| compound | symmetry | case | functional | remark | result |
|---|---|---|---|---|---|
| 4H-CSi | P63mc, hexagonal | F_C–Ti_Si, 4H polytype, charge 0, C1 but nearly Cs symmetry | DFT (r2SCAN) | - | length of the defect's F-Si bond 1.614 angstrom; total magnetic moment (spin contribution) 1 μB |
| vitreous InGaZnO4 | - | reaction Zn-O + NH3 → Zn-NH2 + H-O of one molecule with one Zn-O bond, at one 1.97 Å bond picked as typical, with the attacked Zn bonded to 5 O, and the leaving O to 1 Zn and 3 In at angles of 92°, 115° and 139° to the bond | PBE0-D3(BJ) on r2SCAN+rVV10 geometries | not checked against measurements; a learned potential made the glass; other bonds change too; the search is unsure in glasses with a metal | pre-reaction complex (PRC) formation energy from the free gas molecule and the empty glass host -0.11 eV |
| gaseous FeO2 | - | name: iron dioxide | r2SCAN-D4//ωB97X-D3(BJ) | a ground state's spin is unsure | adiabatic EA 2.14 eV |
| AlH(CH3)2 adsorbed on Al-terminated RuAl(100) precovered with 1.9 tmm per nm² | - | 1.07 nm² cell, tmm: trimethylenemethane | r2SCAN+rVV10//rev-vdW-DF2 | the same calculation in rev-vdW-DF2 missed its lab check on clean surfaces | adsorption energy E_ads (negative = bound) -2.26 eV; change in E_ads with respect to the pristine surface (positive = less strongly bound) -0.02 eV |
| CoSi2 | Fm-3m, cubic | fluorite-type structure, in shear on (111) along [11-2], other stresses relaxed | DFT (r2SCAN) | - | relative change in shear-plane spacing at 1.4% shear strain 0.0 %; relative change in shear-plane spacing at 3.5% shear strain -0.1 %; relative change in shear-plane spacing at 7% shear strain -0.2 %; relative change in shear-plane spacing at 10.5% shear strain -0.5 %; relative change in shear-plane spacing at 14% shear strain -0.8 %; relative change in shear-plane spacing at 17.5% shear strain -1.1 % |
| α-cristobalite SiO2(101) surface with 4.9 single silanol groups per nm² | - | band of the twist of CH2 bonded to C and O (mixed with the rock of CH3 bonded to C; one mode per cell) at the reacting site after the step O-H* + SiMe3(OEt) → O-SiMe2(OEt)* + CH4, 1.6 nm² cell | DFT (PBEsol) | not checked against measurements; the product may have lower forms; rough, from few k-points | per-cell infrared absorption intensity summed over x and y in the surface plane 0.9 km/mol |
| hydrogen interstitial defect in a-Sn-Zn-O, Sn/Zn = 1/2 | - | charge +1, as a hydroxyl whose O is bonded to Zn at 2.07 Å, Sn at 2.14 Å, Sn at 2.28 Å, with the next O 1.57 Å from H | DFT (r2SCAN) | a learned potential made the glass; this method's wavenumbers just missed their lab check | harmonic O–H stretch wavenumber 2646 cm-1; O–H distance 1.021 angstrom; QTAIM charge of H 0.63 e |
| amorphous In-Zn oxide (In:Zn = 1:1) | - | O atom (bonded to 2 In and 2 Zn; 3.57 Å from the defect) at interstitial H (charge -1; as a hydroxyl; nearest metals Zn at 2.4 Å, Zn at 2.5 Å, Zn at 2.6 Å, Zn at 2.8 Å and In at 3.3 Å) | DFT (r2SCAN) | such values missed their lab check; a learned potential made the glass; it may ionize in a larger cell; metals trap two of the electrons, and in HSE06 such forms are almost never as stable as charge +1 | ¹⁷O QCC (C_Q) 1.06 MHz; quadrupole asymmetry parameter η 0.86 |
| H3O⁺-mediated acidic hydrolysis of the Si-H bond of Si(SiH3)2F-H in water (model of silicon) | - | 3 further explicit waters, etchant at 1 mol/L, associative path | PBE0-D3(BJ)/SMD//B3LYP-D4 | this method missed its lab check; no saddle was found, so a constrained structure stands in for it; probably too high, as the hydronium must stay beside the bond | Gibbs energy of activation Δ‡G for TS1 measured from the isolated reactants (formation of the Si-O bond, 25 °C) 75.9 kJ mol⁻¹ |
| amorphous In-Ga-Zn oxide (In:Ga:Zn = 2:3:1) | - | In atom (bonded to 5 O; 2.75 Å from the defect) at interstitial H (charge -1; as a hydroxyl; nearest metals Ga at 2.3 Å, Ga at 2.4 Å, In at 2.7 Å, In at 2.8 Å and In at 3.0 Å) | DFT (r2SCAN) | such values missed their lab check, which had only other elements; a learned potential made the glass; metals trap two of the electrons, and in HSE06 such forms are almost never as stable as charge +1; includes a lasting rearrangement of the glass | ¹¹⁵In NMR quadrupolar coupling parameter C_Q -353 MHz; quadrupole asymmetry parameter η 0.76 |
| HfSiO4 | I41/amd | La on Hf's site next to interstitial H, charge +2, spin 1, about C1 symmetry, nucleus: O with 1 Si at 1.66 Å and 2 Hf at 2.20 to 2.31 Å, 7.76 Å from the atom with the most spin | r2SCAN on HSE06 geometries | the defect's images may have set the spin's place; the sign means little, as η is near 1 | CQ(¹⁷O) -4.32 MHz |
| the reaction Ni(CH2CHCH2)(Cp)* → Ni(cyclo[CCHCHCHCH])(CH2CHCH2)* + H* on Ni-terminated δ-Ni2Si(100) (axes b < a < c) precovered with 4.8 I per nm² | - | 1.05 nm² cell | harmonic transition-state theory on r2SCAN+rVV10//rev-vdW-DF2 | the same calculation in rev-vdW-DF2 missed its lab check on clean surfaces' barriers; the layer rearranges into a higher form than its reference, and a lower one may exist; may be too fast, as any rise to the separated fragments isn't counted | log10 kf(200 °C) in s⁻¹ -1.1; log10 kf(300 °C) in s⁻¹ 1.1; log10 kf(400 °C) in s⁻¹ 2.7; log10(sr) at 300 °C, with sr the reactive sticking coefficient without blocking by the layer -8.4 |
| TiSi2 | Fddd | randomly placed Ru atoms on Ti sites, 11.9 per 100 lattice sites, or 36% of the Ti sites | LDA on PBEsol geometries | - | N(EF) 0.35 states/(eV atom) |
| zinc blende AlN co-doped with 12.5% B and 12.5% Gd on the cation sites | - | stress-free, one quasi-random Al36B6Gd6N48 cell | r2SCAN+rVV10 | not checked against measurements | a-axis length 4.417 angstrom |
| amorphous InGaZnO_x (In/Ga/Zn molar ratio 10/1/1) | - | O atom (neighbours Ga at 1.99 Å (which has 5 O), In at 2.10 Å (5 O), In at 2.16 Å (5 O), In at 2.48 Å (6 O)), defect-free, quenched sample 6, 1 eV broadening, energy scale calibrated to ZnO's measured peak | r2SCAN with a full core hole | such values missed their lab check; a learned potential made the glass | O K-edge onset energy (σ = 0.25 Mb) 532.07 eV; O K-edge XAS centroid (528–548 eV) 538.22 eV; E_peak (O K-edge XAS, peak 1 of 2) 534.0 eV; hν at the 2nd of 2 O K-edge absorption maxima 536.6 eV |
| Si3Ge (space group P-4m2) with substitutional P occupying 0.521% of the Si sublattice (1.9×10²⁰ atoms/cm³) | - | ordered alloy, periodic array of neutral dopants, site beside 4 Si, at the undoped r2SCAN lattice, site symmetry -42m, no spin-orbit coupling | LAK on r2SCAN geometries | the same calculation in HSE06 missed its lab check; another form is close in energy, and other methods may prefer it | conductivity effective mass along c (pristine host, rigid-band model, same electron density) 0.315 mₑ; m_opt,⊥c (undoped host, RBA, matched electron concentration) 0.557 mₑ |